Computed values

When Cu$_{2}$CdSiTeS$_{3}$ [Cm] is calculated with r2SCAN meta-GGA, the maximum thickness-shear electromechanical coupling coefficient k² is 2.0 %, the maximum e$_{31}$,f is 0.29 C/m² and the energy harvesting figure of merit in the optimum orientation is 0.88 GPa.
When calcium zinc arsenate hydroxide [P2$_{1}$2$_{1}$2$_{1}$] is calculated with r2SCAN meta-GGA, the maximum thickness-shear electromechanical coupling coefficient k² is 0.3 %, the maximum e$_{31}$,f is 0.14 C/m² and the energy harvesting figure of merit in the optimum orientation is 0.23 GPa.
We ran r2SCAN meta-GGA on Sr2ZnHfS5 [Cmc21] and found that its maximum thickness-shear electromechanical coupling coefficient k² is 1.0 %, its maximum e$_{31}$,f is 0.27 C/m² and its energy harvesting figure of merit in the optimum orientation is 0.52 GPa.
We ran r²SCAN+U and HSE06 on MnHf(SO4)3 [R3c] and found that its maximum thickness-shear electromechanical coupling coefficient k² is 0.5 %, its maximum e$_{31}$,f is 0.15 C/m² and its energy harvesting figure of merit in the optimum orientation is 0.39 GPa.
When Sr$_{7}$H$_{12}$Cl$_{2}$ [P-6] is calculated with r2SCAN meta-GGA, the maximum thickness-shear electromechanical coupling coefficient k² is 0.6 %, the maximum e$_{31}$,f is 0.15 C/m² and the energy harvesting figure of merit in the optimum orientation is 0.28 GPa.
We ran r2SCAN meta-GGA on BaCa2WN4 [Pmn21] and found that its maximum thickness-shear electromechanical coupling coefficient k² is 11.7 %, its maximum e$_{31}$,f is 1.05 C/m² and its energy harvesting figure of merit in the optimum orientation is 10.1 GPa.
When SrCaZnSbAs [Cmc2$_{1}$] is calculated with r²SCAN+rVV10 and r²SCAN, the maximum thickness-shear electromechanical coupling coefficient k² is 12.2 %, the maximum e$_{31}$,f is 1.07 C/m² and the energy harvesting figure of merit in the optimum orientation is 7.2 GPa.
When Sn$_{3}$GeSe$_{4}$ [Pm] is calculated with r²SCAN+rVV10 and r²SCAN, the maximum thickness-shear electromechanical coupling coefficient k² is 1.4 %, the maximum e$_{31}$,f is 0.25 C/m² and the energy harvesting figure of merit in the optimum orientation is 0.29 GPa.
When Mo$_{2}$TeSe$_{3}$ [P-6m2] is calculated with r²SCAN+rVV10 and r²SCAN, the maximum thickness-shear electromechanical coupling coefficient k² is 0.0 %, the maximum e$_{31}$,f is 0.06 C/m² and the energy harvesting figure of merit in the optimum orientation is 0.02 GPa.
When Cu$_{2}$CdSiTeSe$_{3}$ [Cm] is calculated with r2SCAN meta-GGA, the maximum thickness-shear electromechanical coupling coefficient k² is 0.6 %, the maximum e$_{31}$,f is 0.16 C/m² and the energy harvesting figure of merit in the optimum orientation is 0.2 GPa.
We ran r2SCAN meta-GGA on Nd$_{3}$AgSiS$_{7}$ [P6$_{3}$] and found that its maximum thickness-shear electromechanical coupling coefficient k² is 3.1 %, its maximum e$_{31}$,f is 0.58 C/m² and its energy harvesting figure of merit in the optimum orientation is 2.5 GPa.
When tetragonal copper(I) sulfide is calculated with r2SCAN meta-GGA, the maximum thickness-shear electromechanical coupling coefficient k² is 0.0 %, the maximum e$_{31}$,f is 0.07 C/m² and the energy harvesting figure of merit in the optimum orientation is 0.04 GPa.
When ScInSeS [R3m] is calculated with r2SCAN meta-GGA, the maximum thickness-shear electromechanical coupling coefficient k² is 14.3 %, the maximum e$_{31}$,f is 0.95 C/m² and the energy harvesting figure of merit in the optimum orientation is 1.3 GPa.
When BaMg2Ga2N4 [Cm] is calculated with r2SCAN meta-GGA, the maximum thickness-shear electromechanical coupling coefficient k² is 0.9 %, the maximum e$_{31}$,f is 0.55 C/m² and the energy harvesting figure of merit in the optimum orientation is 2.1 GPa.
We ran r²SCAN and HSE06 on chalcopyrite copper iron sulfide and found that its maximum thickness-shear electromechanical coupling coefficient k² is 0.0 %, its maximum e$_{31}$,f is 0.09 C/m² and its energy harvesting figure of merit in the optimum orientation is 0.1 GPa.
When SrLaAsS [R3m] is calculated with r²SCAN+rVV10 and r²SCAN, the maximum thickness-shear electromechanical coupling coefficient k² is 0.5 %, the maximum e$_{31}$,f is 0.18 C/m² and the energy harvesting figure of merit in the optimum orientation is 0.19 GPa.
When Ca$_{4}$BiAsO [I4mm] is calculated with r2SCAN meta-GGA, the maximum thickness-shear electromechanical coupling coefficient k² is 1.8 %, the maximum e$_{31}$,f is 0.26 C/m² and the energy harvesting figure of merit in the optimum orientation is 0.42 GPa.
We ran r²SCAN+rVV10 and r²SCAN on fluorosulfuric acid [P2$_{1}$2$_{1}$2$_{1}$] and found that its maximum thickness-shear electromechanical coupling coefficient k² is 0.0 %, its maximum e$_{31}$,f is 0.01 C/m² and its energy harvesting figure of merit in the optimum orientation is 0.01 GPa.
When Ag$_{2}$CdSiTeS$_{3}$ [Cm] is calculated with r2SCAN meta-GGA, the maximum thickness-shear electromechanical coupling coefficient k² is 5.0 %, the maximum e$_{31}$,f is 0.36 C/m² and the energy harvesting figure of merit in the optimum orientation is 1.5 GPa.
When Sn$_{3}$As$_{4}$ [P-43m] is calculated with r²SCAN+rVV10 and r²SCAN, the maximum thickness-shear electromechanical coupling coefficient k² is 1.6 %, the maximum e$_{31}$,f is 0.29 C/m² and the energy harvesting figure of merit in the optimum orientation is 0.56 GPa.
When AgCuAl$_{2}$Te$_{4}$ [I-42m] is calculated with r²SCAN+rVV10 and r²SCAN, the maximum thickness-shear electromechanical coupling coefficient k² is 0.0 %, the maximum e$_{31}$,f is 0.02 C/m² and the energy harvesting figure of merit in the optimum orientation is 0 GPa.
We ran r²SCAN and PBEsol+U on La$_{3}$AlCrS$_{7}$ [P2$_{1}$] and found that its maximum thickness-shear electromechanical coupling coefficient k² is 8.8 %, its maximum e$_{31}$,f is 1.11 C/m² and its energy harvesting figure of merit in the optimum orientation is 5.3 GPa.
We ran r²SCAN+rVV10 and r²SCAN on bismuth disulfide [P2$_{1}$] and found that its maximum thickness-shear electromechanical coupling coefficient k² is 0.5 %, its maximum e$_{31}$,f is 0.15 C/m² and its energy harvesting figure of merit in the optimum orientation is 0.1 GPa.
When Be$_{4}$TeO$_{7}$ [F-43m] is calculated with r2SCAN meta-GGA, the maximum thickness-shear electromechanical coupling coefficient k² is 0.0 %, the maximum e$_{31}$,f is 0.00 C/m² and the energy harvesting figure of merit in the optimum orientation is 0 GPa.
We ran r2SCAN meta-GGA on Ag$_{4}$CdSi$_{2}$S$_{7}$ [Cc] and found that its maximum thickness-shear electromechanical coupling coefficient k² is 8.5 %, its maximum e$_{31}$,f is 0.48 C/m² and its energy harvesting figure of merit in the optimum orientation is 2.7 GPa.
We ran r2SCAN meta-GGA on La$_{3}$(TeO$_{6}$)(BO$_{3}$) [P6$_{3}$] and found that its maximum thickness-shear electromechanical coupling coefficient k² is 0.4 %, its maximum e$_{31}$,f is 0.25 C/m² and its energy harvesting figure of merit in the optimum orientation is 0.52 GPa.
When BaLaON [Pca2$_{1}$] is calculated with r2SCAN meta-GGA, the maximum thickness-shear electromechanical coupling coefficient k² is 51.3 %, the maximum e$_{31}$,f is 2.86 C/m² and the energy harvesting figure of merit in the optimum orientation is 28.0 GPa.
When Mg3Si2O5(OH)4 [P31m] is calculated with r²SCAN+rVV10 and r²SCAN, the maximum thickness-shear electromechanical coupling coefficient k² is 3.8 %, the maximum e$_{31}$,f is 0.26 C/m² and the energy harvesting figure of merit in the optimum orientation is 1.3 GPa.
When BaSi2P2 [P42mc] is calculated with r2SCAN meta-GGA, the maximum thickness-shear electromechanical coupling coefficient k² is 0.0 %, the maximum e$_{31}$,f is 0.03 C/m² and the energy harvesting figure of merit in the optimum orientation is 0.01 GPa.
We ran r²SCAN+U and HSE06 on Ni2Fe3P6TeO24 [R3] and found that its maximum thickness-shear electromechanical coupling coefficient k² is 0.6 %, its maximum e$_{31}$,f is 0.27 C/m² and its energy harvesting figure of merit in the optimum orientation is 0.84 GPa.
When YNbRh2Bi2 [Pmn21] is calculated with r2SCAN meta-GGA, the maximum thickness-shear electromechanical coupling coefficient k² is 2.0 %, the maximum e$_{31}$,f is 0.58 C/m² and the energy harvesting figure of merit in the optimum orientation is 1.4 GPa.
When Na2O2 [P-62m] is calculated with r2SCAN meta-GGA, the maximum thickness-shear electromechanical coupling coefficient k² is 1.9 %, the maximum e$_{31}$,f is 0.23 C/m² and the energy harvesting figure of merit in the optimum orientation is 1.2 GPa.